Calculated properties

Q: What does optB86b-vdW give for HfNbZn6 intermetallic (space group P4/mmm)?
A: The formation energy is -0.18 eV/atom.